r2SCAN+rVV10 gives a cluster of 6 W atoms on the bare (010) surface of α-MoO3 (lowest-energy 2D structure, lying flat) (remark: the flat form may be barely stable, or a saddle; the flat form isn't level) a shortest W-W internuclear distance in the cluster of 2.53 angstrom, a closest contact with a surface O atom of 1.87 angstrom, an overall charge state of the cluster from Bader charge analysis of 6.31 e, a cluster net spin magnetic moment from Hirshfeld analysis of 0.6 Bohr magnetons and a cluster/support interaction energy with the isolated cluster kept at its adsorbed geometry (positive for attraction) of 20.77 eV.
r2SCAN+rVV10 predicts that the band of the bend of OH bonded to two Hf and Mo (the higher in wavenumber of 2 such; one mode per cell) at the reacting site after the step Mo(CO)6 → Mo(CO)5* + CO on hydroxyl-terminated monoclinic HfO2(-111) with 2.3 terminal and 2.3 bridged OH per nm² (cell covering 1.3 square nanometres) (remark: not checked against measurements; the product may have lower forms) has an IR band intensity per simulation cell (electric field along the surface normal) of 15 km/mol.
ωB97M-V/C-PCM//B3LYP-D4 gives Ge–Si bond cleavage in GeH(GeH3)2-SiH3 (a cluster model of SiGe) by HF2⁻ in aqueous solution (direct mechanism with no adduct intermediate, 3 additional explicit waters, etchant concentration 1 mol/L) (remark: this method missed its lab check) a Gibbs free energy of association of the separated reactants into the reactant complex at 25 °C of 46.9 kJ/mol, a ΔG(INT) relative to isolated reactants (bond cleaved, new group on central atom, T = 25 °C) of 178.8 kJ/mol, a ΔG(TS2) vs. separated reactants (Ge–O formation, 2 H transfers, 25 °C) of 182.0 kJ/mol and a product-complex free energy at 25 °C, referenced to the free reactants of 32.8 kJ/mol.
RPBE gives the Σ29 (423)[11-2] symmetric tilt grain boundary in CsCl-type NiAl (remark: not checked against measurements) a γ_GB of 1.020 J m⁻².
LAK ΔSCF on r2SCAN geometries predicts that an O atom (neighbours Ga at 1.87 Å (which has 4 O), Zn at 1.95 Å (3 O), Zn at 2.05 Å (4 O), In at 2.38 Å (6 O); 3.64 Å from the defect) at an O vacancy holding one H (charge -1; as H on metal; the missing O was bonded to 1 Ga and 2 Zn; nearest metals Ga at 1.8 Å, Zn at 2.1 Å, Zn at 2.6 Å, In at 2.9 Å and Ga at 3.1 Å) in InGaZnO4 in a low-density amorphous state at 5.53 g/cm³ (remark: not checked against measurements; a learned potential made the glass; the structure isn't a minimum in HSE06; it may ionize in a larger cell; metals trap two of the electrons, and in HSE06 such forms are almost never as stable as charge +1; includes a lasting rearrangement of the glass; without the cell's charged background, about 0.2 eV higher per unit of positive charge) has a ΔE_B(O 1s) with respect to the pristine-film O average of 0.44 eV.
DFT (r2SCAN) gives Ir substituting for Si in 4H-silicon carbide (polytype 4H, h site of the Si sublattice, defect charge +1) an interatomic separation r(Ir-C) for the 3 C atoms closest to Ir of 1.98 angstrom, a radial force constant k_r between Ir and each of its 3 nearest C neighbours of 11.9 eV/Å², a separation between iridium and its 4th closest neighboring carbon atom of 2.01 angstrom and a k_stretch(Ir–C) for the 4th nearest C of 11.7 eV/Å².
transition-state theory on ωB97M(2)//PBE0-D3(BJ) predicts that the gas-phase reaction AsH2(hmds) → AsH + SiMe3(NHSiMe3) (hmds: bis(trimethylsilyl)amido) (remark: not checked against measurements; the products need a change of spin) has a log10 of the high-pressure-limit rate constant in s⁻¹ at 200 °C of -7.2, a log10 of the high-pressure-limit rate constant in s⁻¹ at 300 °C of -3.6 and a log10 of the high-pressure-limit rate constant in s⁻¹ at 400 °C of -1.1.
ωB97M-V//r2SCAN+rVV10 with a CCSD(T) cluster correction predicts that the etch step (*Ge)2(*SiH)GeH + HF(g) → (*Ge)2(*SiH)GeF + H2(g) (HF replacing H) on H-terminated Si0.5Ge0.5(100)-(2×1) surface with one H per dimer atom (simulation cell with a 1.22 nm² cross-section parallel to the surface) (remark: not checked against measurements; one random arrangement of the alloy) has an energy of adsorption before the reaction step (negative if bound) of -0.19 eV, a reaction energy from the separated reactants to the separated products of -0.21 eV, an energy change from the separated reactants to the products as adsorbed, desorption not included of -0.28 eV and a product desorption energy of 0.07 eV.
r2SCAN+rVV10 gives the reaction NH3(g) + CH3* → NH2* + CH4(g) (exchange with a surface group; the molecule's H atom bonds to the surface group's C atom, and the rest of the molecule stays on the surface) at a surface Ga atom on otherwise hydrogen-terminated GaN(0001) surface with one substitutional aluminum atom on the nearest same-sublattice top-layer site not bonded to the reaction site (θ_H = 0.75 ML, neighbouring Ga site occupied by H, cell area 1.05 nm²) a Bader charge of the reacting Ga atom at the transition state of 1.64 e, a Bader charge of the reacting C atom at the transition state of -0.42 e, a Bader charge of the reacting N atom at the transition state of -1.26 e and a Bader charge of the reacting H atom at the transition state of 0.33 e.
r2SCAN + transition-state theory with r2SCAN vibrations gives the Li vacancy in LiAl (lithium aluminide) (Fd-3m) (remark: this method missed its lab check on diffusion in compounds; the barrier is too low for transition-state theory) a base-10 logarithm of the defect diffusivity in cm²/s at 300 °C of -3.6.
r2SCAN-D4//ωB97X-D3(BJ) predicts that the gas-phase dissociative electron attachment e⁻ + GaBr3(NHMe2) → GaBr2(NHMe2) + Br⁻ (remark: not checked against measurements) has a minimum energy thermochemically required for the reaction at 0 K of 0.51 eV.
r2SCAN+rVV10 predicts that wurtzite ZnO doped with 33.3% Mg on the cation sites ((0001) layer biaxially strained by -1%, one Zn32Mg16O48 quasirandom cell, no configurational averaging) (remark: not checked against measurements) has a squared thickness-mode coupling factor k_t² of 9.6 %.
r2SCAN+rVV10 gives Mg-doped monoclinic HfO2 (P21/c) with Mg on 3.12% of cation sites and charge-compensating vacancies on 1.56% of O sites (epitaxial constraint: polar phase (001), biaxial strain +2%, orientation of lowest energy for this phase, 1 SQS, Hf31MgO63) a Mg effective coordination number of 5.8, a mean bond length at Mg sites of 2.115 angstrom, a Hf effective coordination number of 6.6, a mean bond length at Hf sites of 2.121 angstrom, an O effective coordination number of 3.4 and a mean bond length at O sites of 2.123 angstrom.
hybrid DFT (HSE06) predicts that a near-interface Si dangling bond (three Si–C back bonds) in SiO2/4H-SiC(1-100) after H addition (interface 2, depth 0.4 Å on the 4H-SiC side) (remark: one site in one model; a lower structure may be missing; this method missed its lab check) has a binding energy (positive if bound) relative to interstitial H 2.9 Å into the 4H-SiC (Fermi level at mid-gap of 4H-SiC) of 2.65 eV and a binding energy (positive if bound) relative to interstitial H 2.9 Å into the 4H-SiC (Fermi level at the CBM of 4H-SiC) of 2.31 eV.
LC-ωPBE-D3(BJ)/SMD//B3LYP-D4 predicts that the aqueous SiH(NH2)2-NHSiH3 + H2O reaction (Si–N cleavage, cluster model of hydrogen-rich nitride or polysilazane) (microsolvated by 3 additional waters, in pure water, associative channel) (remark: this method missed its lab check; the change with temperature is unreliable; ωB97M-V's Si-N barriers are far below those from measured etch rates) has a log10 of the Eyring rate constant per bond (s⁻¹) in pure water at 80 °C of 1.1 and a log10 of the Eyring rate constant per bond (s⁻¹) in pure water at 160 °C of 1.8.
hybrid DFT (HSE06) gives an Al-on-N antisite defect in wurtzite aluminum nitride (charge -1, spin 1/2, about Cs symmetry, nucleus: Al with 4 N at 1.86 to 1.90 Å, 4.84 Å from the atom with the most spin, mean of 2 alike) (remark: rough, as it's sensitive to the k-mesh; the isotropic part lacks core polarization) a ²⁷Al isotropic hyperfine coupling constant of 10.6 MHz and a ²⁷Al anisotropic hyperfine constant b (A∥ = a + 2b) of 1.72 MHz.